Calculated properties

orthorhombic AuCrSnSe<sub>3</sub> (Cmcm) was studied in HSE06, where its calculated band gap equals 0.00 eV. Within HSE06, C24H20Cl2O2 (P-1) is found to have a calculated band gap of 3.42 eV.